Computed values

harmonic transition-state theory on RPBE//rev-vdW-DF2 gives the reaction N2H4* → NH2NH* + H* on Mo(110) precovered with 2.9 (CH3)3CN per nm² (1.75 nm² cell) a log10 of the forward rate coefficient in s⁻¹ at 200 °C of 8.9, a log10 of the forward rate coefficient in s⁻¹ at 300 °C of 9.7, a log10 of the forward rate coefficient in s⁻¹ at 400 °C of 10.2 and a log10 of the site-normalized backward rate constant in s⁻¹ at unit coverages, 300 °C of -2.9.
harmonic transition-state theory on RPBE//rev-vdW-DF2 gives the reaction SiH3N(CH3)2* → SiH2N(CH3)2* + H* on Si-terminated IrSi(011) (axes b < a < c) precovered with 3.8 N(CH3)2 per nm² (lateral cell area: 1.57 nm²) (remark: the layer rearranges into a higher form than its reference, and a lower one may exist; it may split as it lands; may be too fast, as any rise to the separated fragments isn't counted; the reactant is unbound in this method, so this means little) a log10 of the forward rate coefficient in s⁻¹ at 200 °C of 9.6, a log10 of the forward rate coefficient in s⁻¹ at 300 °C of 10.1 and a log10 of the forward rate coefficient in s⁻¹ at 400 °C of 10.5.
harmonic transition-state theory on RPBE//rev-vdW-DF2 gives the reaction Ir(acac)3* → Ir(acac)2* + acac* on Ir(111) precovered with 3.7 CH3 per nm² (1.61 nm² cell, acac: acetylacetonate) (remark: DFT didn't follow the whole path; may be too fast, as any rise to the separated fragments isn't counted; the reactant is unbound in this method, so this means little) a log10 of the forward rate coefficient in s⁻¹ at 200 °C of -5.3, a log10 of the forward rate coefficient in s⁻¹ at 300 °C of -2.0 and a log10 of the forward rate coefficient in s⁻¹ at 400 °C of 0.3.
harmonic transition-state theory on RPBE//rev-vdW-DF2 predicts that the reaction SiH3Cl* → SiH3* + Cl* on Si-terminated tetragonal MoSi2(112) precovered with 3.6 (Cp) per nm² (lateral cell area: 1.65 nm²) (remark: the barrier may be too high, as the path starts above the reactants' lowest state; the layer rearranges into a higher form than its reference, and a lower one may exist; the search may have missed a lower arrangement of the layer; the reactant is unbound in this method, so this means little) has a log10 of the forward rate coefficient in s⁻¹ at 200 °C of -8.0, a log10 of the forward rate coefficient in s⁻¹ at 300 °C of -4.6 and a log10 of the forward rate coefficient in s⁻¹ at 400 °C of -2.2.
harmonic transition-state theory on optB88-vdW//rev-vdW-DF2 predicts that the dissociation step *Hf(NH₃)Br → *HfBr + *NH₃ on the (100) facet of HfN terminated by both Hf and N (remark: the same calculation in rev-vdW-DF2 missed its lab check on barriers) has a log10 of the forward rate coefficient in s⁻¹ at 200 °C of 4.6, a log10 of the forward rate coefficient in s⁻¹ at 300 °C of 5.9, a log10 of the forward rate coefficient in s⁻¹ at 400 °C of 6.9 and a log10 of the site-normalized backward rate constant in s⁻¹ at unit coverages, 300 °C of 6.8.
harmonic transition-state theory on r2SCAN+rVV10//rev-vdW-DF2 predicts that the dissociation of adsorbed SiCl₂ into adsorbed SiCl and Cl on Rh(100) (remark: the same calculation in rev-vdW-DF2 missed its lab check on barriers; the saddle is mainly another motion than the bond's breaking) has a log10 of the forward rate coefficient in s⁻¹ at 200 °C of 10.7, a log10 of the forward rate coefficient in s⁻¹ at 300 °C of 11.0, a log10 of the forward rate coefficient in s⁻¹ at 400 °C of 11.2, a log10 of the site-normalized backward rate constant in s⁻¹ at unit coverages, 300 °C of -2.3 and a log10 of the probability of reaction per surface impingement from the gas at 300 °C of 0.0.
harmonic transition-state theory on optB88-vdW//rev-vdW-DF2 gives the reaction SiH3Cl* → SiH2Cl* + H* on Co/Si-terminated CoSi(100) precovered with 4.3 PF3 per nm² (1.17 nm² cell) (remark: the same calculation in rev-vdW-DF2 missed its lab check on clean surfaces' barriers; it may split as it lands) a log10 of the forward rate coefficient in s⁻¹ at 200 °C of 11.5, a log10 of the forward rate coefficient in s⁻¹ at 300 °C of 11.7 and a log10 of the forward rate coefficient in s⁻¹ at 400 °C of 11.9.
harmonic transition-state theory on rev-vdW-DF2 gives dissociation of adsorbed SiCl₂OC(CH₃)(CHC(CH₃)(O)) into adsorbed SiClOC(CH₃)(CHC(CH₃)(O)) and an adsorbed Cl atom on the Co/Si-terminated (110) surface of CoSi₂ (remark: this method missed its lab check on barriers) a log10 of the forward rate coefficient in s⁻¹ at 200 °C of 10.2, a log10 of the forward rate coefficient in s⁻¹ at 300 °C of 10.6, a log10 of the forward rate coefficient in s⁻¹ at 400 °C of 10.9 and a log10 of the site-normalized backward rate constant in s⁻¹ at unit coverages, 300 °C of 10.3.
harmonic transition-state theory on r2SCAN+rVV10//rev-vdW-DF2 gives the dissociation of adsorbed NiCl₂ into adsorbed NiCl and Cl on Ni(111) (remark: the same calculation in rev-vdW-DF2 missed its lab check on barriers) a log10 of the forward rate coefficient in s⁻¹ at 200 °C of 9.8, a log10 of the forward rate coefficient in s⁻¹ at 300 °C of 10.3, a log10 of the forward rate coefficient in s⁻¹ at 400 °C of 10.6, a log10 of the site-normalized backward rate constant in s⁻¹ at unit coverages, 300 °C of 11.1 and a log10 of the probability of reaction per surface impingement from the gas at 300 °C of 0.0.
harmonic transition-state theory on optB88-vdW//rev-vdW-DF2 predicts that the reaction CH3CHCHC* → CH2CHCHC* + H* on Ni/Si-terminated NiSi(010) (axes b < a < c) (remark: the same calculation in rev-vdW-DF2 missed its lab check on barriers) has a log10 of the forward rate coefficient in s⁻¹ at 200 °C of 2.9, a log10 of the forward rate coefficient in s⁻¹ at 300 °C of 4.7, a log10 of the forward rate coefficient in s⁻¹ at 400 °C of 5.9 and a log10 of the site-normalized backward rate constant in s⁻¹ at unit coverages, 300 °C of 4.2.
harmonic transition-state theory on optB88-vdW//rev-vdW-DF2 gives Si₃H₈* → SiH₃SiH₂SiH₂* + H* over Si-terminated Mo₃Si(110) in the presence of 3.0 CO per nm² (lateral cell area: 1.35 nm²) (remark: the same calculation in rev-vdW-DF2 missed its lab check on clean surfaces' barriers; it may split as it lands) a log10 of the forward rate coefficient in s⁻¹ at 200 °C of 11.4, a log10 of the forward rate coefficient in s⁻¹ at 300 °C of 11.8 and a log10 of the forward rate coefficient in s⁻¹ at 400 °C of 12.1.
harmonic transition-state theory on optB88-vdW//rev-vdW-DF2 gives the reaction Al(dmap)I* → Al(dmap)* + I* on Al-terminated Ni2Al3(10-11) (dmap: 1-dimethylamino-2-propoxide) (remark: the same calculation in rev-vdW-DF2 missed its lab check on barriers) a log10 of the forward rate coefficient in s⁻¹ at 200 °C of 9.8, a log10 of the forward rate coefficient in s⁻¹ at 300 °C of 10.3, a log10 of the forward rate coefficient in s⁻¹ at 400 °C of 10.7 and a log10 of the site-normalized backward rate constant in s⁻¹ at unit coverages, 300 °C of 9.6.
harmonic transition-state theory on rev-vdW-DF2 gives Al(N(CH₃)₂)2(ads) + ZrCl₄(ads) → Al(N(CH₃)₂)2Cl(ads) + ZrCl₃(ads) on Al-terminated D0₂₃-ZrAl₃(110) (remark: this method missed its lab check on barriers) a lg(kf/s⁻¹) at 200 °C, site-normalised, unit coverages of 4.1, a lg(kf/s⁻¹) at 300 °C, site-normalised, unit coverages of 5.5, a lg(kf/s⁻¹) at 400 °C, site-normalised, unit coverages of 6.4 and a log10 of the site-normalized backward rate constant in s⁻¹ at unit coverages, 300 °C of 9.1.
harmonic transition-state theory on optB88-vdW//rev-vdW-DF2 predicts that the reaction SiH3CH3* → CH3* + SiH3* on Ru/Si-terminated CsCl-type RuSi(110) precovered with 13.4 O per nm² (lateral cell area: 0.97 nm²) (remark: the same calculation in rev-vdW-DF2 missed its lab check on clean surfaces' barriers; the surface itself rearranges; the layer rearranges into a lower form than its reference; it may split as it lands; the layer has a lower arrangement that the search missed; counts from the reactant's rearranged layer; the top may be too high, as its layer is in a higher form than the reactant's; may include a further rebuilding of the surface) has a log10 of the forward rate coefficient in s⁻¹ at 200 °C of -30.8, a log10 of the forward rate coefficient in s⁻¹ at 300 °C of -23.6 and a log10 of the forward rate coefficient in s⁻¹ at 400 °C of -18.5.
harmonic transition-state theory on r2SCAN+rVV10//rev-vdW-DF2 predicts that CCOH* → CCO* + H* on Al/Ru-terminated RuAl(110) (remark: the same calculation in rev-vdW-DF2 missed its lab check on barriers; the slab's lower magnetic state isn't used) has a log10 of the forward rate coefficient in s⁻¹ at 200 °C of 4.5, a log10 of the forward rate coefficient in s⁻¹ at 300 °C of 5.9, a log10 of the forward rate coefficient in s⁻¹ at 400 °C of 6.9 and a log10 of the site-normalized backward rate constant in s⁻¹ at unit coverages, 300 °C of -2.4.
harmonic transition-state theory on r2SCAN+rVV10//rev-vdW-DF2 predicts that the surface step Al(acac)(CH₃)₂* → Al(acac)(CH₃)* + CH₃* over Ru(101̄1) (acac: acetylacetonate) (remark: the same calculation in rev-vdW-DF2 missed its lab check on barriers) has a log10 of the forward rate coefficient in s⁻¹ at 200 °C of 11.8, a log10 of the forward rate coefficient in s⁻¹ at 300 °C of 12.0, a log10 of the forward rate coefficient in s⁻¹ at 400 °C of 12.1, a log10 of the site-normalized backward rate constant in s⁻¹ at unit coverages, 300 °C of 5.9 and a log10 of the probability of reaction per surface impingement from the gas at 300 °C of 0.0.
harmonic transition-state theory on r2SCAN+rVV10//rev-vdW-DF2 gives the decomposition of adsorbed TiCl₄ to adsorbed TiCl₃ and adsorbed Cl on silicon-terminated C54 TiSi₂(111) with 5.9 preadsorbed iodine atoms per square nanometer (lateral cell area: 1.36 nm²) (remark: the same calculation in rev-vdW-DF2 missed its lab check on clean surfaces' barriers; the layer has a lower arrangement that the search missed; only an estimate, as no saddle converged; may be too fast, as any rise to the separated fragments isn't counted) a log10 of the forward rate coefficient in s⁻¹ at 200 °C of 6.0, a log10 of the forward rate coefficient in s⁻¹ at 300 °C of 7.0 and a log10 of the forward rate coefficient in s⁻¹ at 400 °C of 7.6.
harmonic transition-state theory on RPBE//rev-vdW-DF2 predicts that the reaction NiCp(NO)* → Ni(Cp)* + NO* on Al/Ni-terminated NiAl(110) precovered with 2.1 CH3CH(CH2)CH3 per nm² (lateral cell area: 0.94 nm²) (remark: may be too fast, as any rise to the separated fragments isn't counted) has a log10 of the forward rate coefficient in s⁻¹ at 200 °C of 5.8, a log10 of the forward rate coefficient in s⁻¹ at 300 °C of 7.1, a log10 of the forward rate coefficient in s⁻¹ at 400 °C of 8.0 and a common logarithm of the reaction probability per surface collision from the gas phase at 300 °C, layer blocking not included of -8.8.
harmonic transition-state theory on RPBE//rev-vdW-DF2 predicts that the reaction Al(CH3)3* → Al(CH3)2* + CH3* on Al-terminated Al3Ti(110) precovered with 3.6 CH3CH(CH3)O per nm² (1.4 nm² cell) (remark: an adsorbed state may be short-lived; the saddle has no imaginary mode on a rigid slab; the layer rearranges into a higher form than its reference, and a lower one may exist; the reactant is unbound in this method, so this means little) has a log10 of the forward rate coefficient in s⁻¹ at 200 °C of -10.1, a log10 of the forward rate coefficient in s⁻¹ at 300 °C of -6.7 and a log10 of the forward rate coefficient in s⁻¹ at 400 °C of -4.3.
harmonic transition-state theory on r2SCAN+rVV10//rev-vdW-DF2 predicts that Zr(CH₃)₂* + H* → Zr(CH₃)* + CH₄* at the Si-terminated (021) facet of ZrSi₂, Miller indices referred to axes c < a < b (remark: the same calculation in rev-vdW-DF2 missed its lab check on barriers; the saddle is only one stage's, and another may be higher; DFT didn't follow the whole path) has a lg(kf/s⁻¹) at 200 °C, site-normalised, unit coverages of 0.8, a lg(kf/s⁻¹) at 300 °C, site-normalised, unit coverages of 3.1, a lg(kf/s⁻¹) at 400 °C, site-normalised, unit coverages of 4.6 and a log10 of the site-normalized backward rate constant in s⁻¹ at unit coverages, 300 °C of 2.4.
harmonic transition-state theory on optB88-vdW//rev-vdW-DF2 gives the reaction Ti(CH3)* → Ti(CH2)* + H* on Si/Ti-terminated Ti5Si3(0001) (remark: the same calculation in rev-vdW-DF2 missed its lab check on barriers; the program warned about an electronic state) a log10 of the forward rate coefficient in s⁻¹ at 200 °C of 4.9, a log10 of the forward rate coefficient in s⁻¹ at 300 °C of 6.3, a log10 of the forward rate coefficient in s⁻¹ at 400 °C of 7.2 and a log10 of the site-normalized backward rate constant in s⁻¹ at unit coverages, 300 °C of -1.3.
harmonic transition-state theory on rev-vdW-DF2 predicts that the surface reaction SiHCl₃_ad → SiCl₃_ad + H_ad on Si-terminated WSi₂(112) (tetragonal phase) in the presence of 6.4 coadsorbed Br per nm² (lateral cell area: 1.24 nm²) (remark: this method missed its lab check on clean surfaces' barriers; the surface itself rearranges; the layer has a lower arrangement that the search missed; the barrier may be too high, as the path starts above the reactants' lowest state; the layer rearranges into a higher form than its reference, and a lower one may exist; may be too fast, as any rise to the separated fragments isn't counted) has a log10 of the forward rate coefficient in s⁻¹ at 200 °C of -4.0, a log10 of the forward rate coefficient in s⁻¹ at 300 °C of -1.2 and a log10 of the forward rate coefficient in s⁻¹ at 400 °C of 0.8.
harmonic transition-state theory on RPBE//rev-vdW-DF2 predicts that CH₃CH(CH₃)NC(CH₂)NC(CH₃)CH₃* → CH₃CH(CH₃)NC(CH₂)NC(CH₂)CH₃* + H* on Al/Cu-terminated η2-CuAl(001) (axes b < c < a) (remark: the barrier may be far too high, as the path may not begin at the reactant's lowest pose) has a log10 of the forward rate coefficient in s⁻¹ at 200 °C of 6.1, a log10 of the forward rate coefficient in s⁻¹ at 300 °C of 7.4, a log10 of the forward rate coefficient in s⁻¹ at 400 °C of 8.2 and a log10 of the site-normalized backward rate constant in s⁻¹ at unit coverages, 300 °C of 3.0.
harmonic transition-state theory on optB88-vdW//rev-vdW-DF2 gives the reaction Cu(CH3N(CH2)CH2CH(CH3)O)* → Cu* + CH3N(CH2)CH2CH(CH3)O* on Al/Cu-terminated θ-CuAl2(101) (remark: the same calculation in rev-vdW-DF2 missed its lab check on barriers; the surface itself rearranges; an earlier saddle may be higher) a log10 of the forward rate coefficient in s⁻¹ at 200 °C of 6.2, a log10 of the forward rate coefficient in s⁻¹ at 300 °C of 7.3, a log10 of the forward rate coefficient in s⁻¹ at 400 °C of 8.1 and a log10 of the site-normalized backward rate constant in s⁻¹ at unit coverages, 300 °C of 7.9.